Task: estimate the r²SCAN result for BaCa2Bi3 (space group P-62m).
Answer: principal EFG component Vzz at Bi 107.73 10²¹ V/m², asymmetry parameter of the electric field gradient at the bismuth site 0.07 and highest nuclear quadrupole resonance frequency of ²⁰⁹Bi 183.1 MHz

Q: What does r²SCAN give for CaGeBi (space group #63)?
A: The principal EFG component Vzz at Bi is -66.58 10²¹ V/m², the asymmetry parameter of the electric field gradient at the bismuth site is 0.13 and the highest nuclear quadrupole resonance frequency of ²⁰⁹Bi is 113.1 MHz.